HSE06 + spin-orbit coupling gives holes in Ga2Ge2O7 [C2/m] a thermoelectric power (TEP) at 900 K with doping of 1e+18 per cubic centimetre of 854 μV/K, a thermoelectric power (TEP) at 900 K with doping of 1e+19 per cubic centimetre of 656 μV/K, a thermoelectric power (TEP) at 900 K with doping of 1e+20 per cubic centimetre of 458 μV/K and a thermoelectric power (TEP) at 900 K with doping of 1e+21 per cubic centimetre of 262 μV/K.
HSE06 + spin-orbit coupling predicts that hole carriers in maximum microcline (KAlSi₃O₈) (remark: The holes are so heavy that they may hop rather than move in bands, which the calculation assumes) has a thermoelectric power (TEP) at 900 K with doping of 1e+18 per cubic centimetre of 793 μV/K, a thermoelectric power (TEP) at 900 K with doping of 1e+19 per cubic centimetre of 594 μV/K, a thermoelectric power (TEP) at 900 K with doping of 1e+20 per cubic centimetre of 396 μV/K and a thermoelectric power (TEP) at 900 K with doping of 1e+21 per cubic centimetre of 195 μV/K.
r2SCAN + spin-orbit coupling gives electrons in Bi2Te2S [P21/m] (remark: The undoped crystal's own electrons and holes change the coefficient by 10 μV/K or more up to 10¹⁹ per cm³ at 300 K, up to 10²⁰ at 600 K and up to 10²⁰ at 900 K, and the second set's often at heavier doping and lower temperature too. Those values hang on the gap, and on giving electrons and holes the same relaxation time. r2SCAN usually makes a gap too narrow. HSE06 gives these bands a gap of 0.18 eV) a thermoelectric power (TEP) at 900 K with doping of 1e+18 per cubic centimetre of -149 μV/K, a thermoelectric power (TEP) at 900 K with doping of 1e+19 per cubic centimetre of -153 μV/K, a thermoelectric power (TEP) at 900 K with doping of 1e+20 per cubic centimetre of -167 μV/K and a thermoelectric power (TEP) at 900 K with doping of 1e+21 per cubic centimetre of -71 μV/K.
HSE06 + spin-orbit coupling predicts that hole carriers in In₂MoO₆ [P4₂/mnm] has a thermoelectric power (TEP) at 900 K with doping of 1e+18 per cubic centimetre of 751 μV/K, a thermoelectric power (TEP) at 900 K with doping of 1e+19 per cubic centimetre of 553 μV/K, a thermoelectric power (TEP) at 900 K with doping of 1e+20 per cubic centimetre of 357 μV/K and a thermoelectric power (TEP) at 900 K with doping of 1e+21 per cubic centimetre of 180 μV/K.
r2SCAN + spin-orbit coupling predicts that hole carriers in tungsten monohydride (WH) [P6₃/mmc] (remark: The undoped crystal's own electrons and holes change the coefficient by 10 μV/K or more up to 10²¹ per cm³ at 300 K, up to 10²¹ at 600 K and up to 10²¹ at 900 K, and the second set's often at heavier doping and lower temperature too. Those values hang on the overlap, and on giving electrons and holes the same relaxation time. r2SCAN can close a real gap) has a thermoelectric power (TEP) at 900 K with doping of 1e+18 per cubic centimetre of 3 μV/K, a thermoelectric power (TEP) at 900 K with doping of 1e+19 per cubic centimetre of 3 μV/K, a thermoelectric power (TEP) at 900 K with doping of 1e+20 per cubic centimetre of 3 μV/K and a thermoelectric power (TEP) at 900 K with doping of 1e+21 per cubic centimetre of 5 μV/K.
HSE06 + spin-orbit coupling predicts that holes in Mg2Cd2Te3Se [C2] has a thermoelectric power (TEP) at 900 K with doping of 1e+18 per cubic centimetre of 673 μV/K, a thermoelectric power (TEP) at 900 K with doping of 1e+19 per cubic centimetre of 476 μV/K, a thermoelectric power (TEP) at 900 K with doping of 1e+20 per cubic centimetre of 283 μV/K and a thermoelectric power (TEP) at 900 K with doping of 1e+21 per cubic centimetre of 116 μV/K.
r2SCAN + spin-orbit coupling predicts that conduction electrons in AgCuCdSiS₄ [I-4] has a thermoelectric power (TEP) at 900 K with doping of 1e+18 per cubic centimetre of -447 μV/K, a thermoelectric power (TEP) at 900 K with doping of 1e+19 per cubic centimetre of -255 μV/K and a thermoelectric power (TEP) at 900 K with doping of 1e+20 per cubic centimetre of -101 μV/K.
r2SCAN + spin-orbit coupling predicts that conduction electrons in Sr₂Bi₂O₂S₃ [C2/m] has a thermoelectric power (TEP) at 900 K with doping of 1e+18 per cubic centimetre of -680 μV/K, a thermoelectric power (TEP) at 900 K with doping of 1e+19 per cubic centimetre of -485 μV/K, a thermoelectric power (TEP) at 900 K with doping of 1e+20 per cubic centimetre of -288 μV/K and a thermoelectric power (TEP) at 900 K with doping of 1e+21 per cubic centimetre of -100 μV/K.
r2SCAN + spin-orbit coupling gives holes in Mg3WN4 [Pmn21] a thermoelectric power (TEP) at 900 K with doping of 1e+18 per cubic centimetre of 853 μV/K, a thermoelectric power (TEP) at 900 K with doping of 1e+19 per cubic centimetre of 655 μV/K, a thermoelectric power (TEP) at 900 K with doping of 1e+20 per cubic centimetre of 457 μV/K and a thermoelectric power (TEP) at 900 K with doping of 1e+21 per cubic centimetre of 262 μV/K.
r2SCAN + spin-orbit coupling gives conduction electrons in BiScTe₃ [R3m] (remark: The undoped crystal's own electrons and holes change the coefficient by 10 μV/K or more up to 10¹⁹ per cm³ at 300 K, up to 10¹⁹ at 600 K and up to 10²⁰ at 900 K, and the second set's often at heavier doping and lower temperature too. Those values, of which some even have their sign reversed, hang on the gap, and on giving electrons and holes the same relaxation time. r2SCAN usually makes a gap too narrow. HSE06 gives these bands a gap of 0.03 eV) a thermoelectric power (TEP) at 900 K with doping of 1e+18 per cubic centimetre of 26 μV/K, a thermoelectric power (TEP) at 900 K with doping of 1e+19 per cubic centimetre of -2 μV/K, a thermoelectric power (TEP) at 900 K with doping of 1e+20 per cubic centimetre of -119 μV/K and a thermoelectric power (TEP) at 900 K with doping of 1e+21 per cubic centimetre of -63 μV/K.
r2SCAN + spin-orbit coupling predicts that conduction electrons in CuIrSiS₄ [Imma] has a thermoelectric power (TEP) at 900 K with doping of 1e+18 per cubic centimetre of -613 μV/K, a thermoelectric power (TEP) at 900 K with doping of 1e+19 per cubic centimetre of -419 μV/K, a thermoelectric power (TEP) at 900 K with doping of 1e+20 per cubic centimetre of -247 μV/K and a thermoelectric power (TEP) at 900 K with doping of 1e+21 per cubic centimetre of -132 μV/K.
r2SCAN + spin-orbit coupling gives holes in MgSe2O5 [Pbcn] a thermoelectric power (TEP) at 900 K with doping of 1e+18 per cubic centimetre of 705 μV/K, a thermoelectric power (TEP) at 900 K with doping of 1e+19 per cubic centimetre of 507 μV/K, a thermoelectric power (TEP) at 900 K with doping of 1e+20 per cubic centimetre of 310 μV/K and a thermoelectric power (TEP) at 900 K with doping of 1e+21 per cubic centimetre of 127 μV/K.
HSE06 + spin-orbit coupling predicts that conduction electrons in 1T-titanium disulfide has a thermoelectric power (TEP) at 900 K with doping of 1e+18 per cubic centimetre of 72 μV/K, a thermoelectric power (TEP) at 900 K with doping of 1e+19 per cubic centimetre of -263 μV/K, a thermoelectric power (TEP) at 900 K with doping of 1e+20 per cubic centimetre of -344 μV/K and a thermoelectric power (TEP) at 900 K with doping of 1e+21 per cubic centimetre of -171 μV/K.
HSE06 + spin-orbit coupling gives hole carriers in CdZn₇Se₈ [F-43m] a thermoelectric power (TEP) at 900 K with doping of 1e+18 per cubic centimetre of 668 μV/K, a thermoelectric power (TEP) at 900 K with doping of 1e+19 per cubic centimetre of 470 μV/K, a thermoelectric power (TEP) at 900 K with doping of 1e+20 per cubic centimetre of 278 μV/K and a thermoelectric power (TEP) at 900 K with doping of 1e+21 per cubic centimetre of 115 μV/K.
HSE06 + spin-orbit coupling predicts that hole carriers in Zn₂Ge₂As₃P [C2] has a thermoelectric power (TEP) at 900 K with doping of 1e+18 per cubic centimetre of 626 μV/K, a thermoelectric power (TEP) at 900 K with doping of 1e+19 per cubic centimetre of 430 μV/K, a thermoelectric power (TEP) at 900 K with doping of 1e+20 per cubic centimetre of 245 μV/K and a thermoelectric power (TEP) at 900 K with doping of 1e+21 per cubic centimetre of 105 μV/K.
HSE06 + spin-orbit coupling gives conduction electrons in Bi₂MgTe₄ [R-3m] a thermoelectric power (TEP) at 900 K with doping of 1e+18 per cubic centimetre of -98 μV/K, a thermoelectric power (TEP) at 900 K with doping of 1e+19 per cubic centimetre of -210 μV/K and a thermoelectric power (TEP) at 900 K with doping of 1e+20 per cubic centimetre of -152 μV/K.